* carbon subsulfide [Cmce]: TASK mean electron mass 1.39 electron masses